Computed values

r2SCAN meta-GGA predicts that Ba2SrMgAg2 (I4/mmm) has a mass density of 4.782 g/cm³, an avg. NN distance r_NN of 3.492 Å, a cell length a of 5.774 Å, a c lattice constant of 25.09 Å, an average distance d_avg from Ba to the 13 nearest atoms of 3.756 Å and an average distance d_avg from Sr to the 13 nearest atoms of 3.753 Å.

r2SCAN meta-GGA gives ordered TiSi0.5Ge1.5 (No. 8) a mass density of 6.109 g/cm³, an avg. NN distance r_NN of 2.708 Å, a cell length a of 9.329 Å, a b-axis lattice constant of 3.067 Å, a c lattice constant of 7.003 Å and a ∠(a, c) of the conventional cell of 112.0 °.

r2SCAN meta-GGA gives KScTe2 (No. 164) a mass density of 4.274 g/cm³, an avg. NN distance r_NN of 3.106 Å, a cell length a of 4.290 Å, a c lattice constant of 8.268 Å and an average distance from the K site to its 6 nearest neighbors of 3.519 Å.

HSE06 hybrid DFT gives Rb2ZrI6 (No. 225) a mass density of 4.176 g/cm³, an avg. NN distance r_NN of 3.147 Å, a cell length a of 11.76 Å and an I-site bond distance averaged over the first neighbor shell of 2.857 Å.